| compound | symmetry | theory | near-Fermi-level density of states (DOS, window half-width ≈ 0.4 eV) [states/eV per atom] |
|---|---|---|---|
| ordered Hf$_{0.25}$Zr$_{0.75}$Se$_{2}$ | No. 65 | DFT-PBEsol | 0.445 |